crystal  system  functional  density of electronic states g(E) within roughly 0.2 eV on either side of the Fermi level [states/eV per atom]  mean 2D Young's modulus [N/m]
TiSe2  free-standing 2D crystal  PBEsol  0.307  61.46